Simulation summary

crystal, system, theory, remark, result
amorphous InGaZnO4, "Zn atom (bonded to 4 O; to 5 O without the defect; 2.53 Å from the defect) at an O vacancy holding one H (charge +1; as H on metal; the missing O was bonded to 1 In, 1 Ga and 1 Zn; nearest metals Ga at 2.0 Å, In at 2.3 Å, Zn at 2.5 Å, Ga at 2.8 Å and Ga at 3.2 Å)", LAK on r2SCAN geometries, such values missed their lab check; a learned potential made the glass, ⁶⁷Zn quadrupole coupling C_Q (eQV_zz/h) 47.1 MHz
methylated amorphous SiO2 with 2.8 Si-CH3/nm² and 1.4 OH/nm² (model of SiOCH), "bis(ethylcyclopentadienyl)ruthenium adsorbed on a full inhibitor layer of 1,3-diisopropylimidazol-2-ylidene (bound by IiPr + H* → C9H17N2*; 0.7 per nm²), 1.45 nm² periodic slab, gas held at 10 Pa", transition-state theory on optB88-vdW//r2SCAN+rVV10, not checked against measurements; one patch of a glass that a learned potential made; the slab may have a lower form; with estimated vibrations, "log10 of the equilibrium fractional coverage by the intact molecule at 250 °C, ignoring reactions -4.9"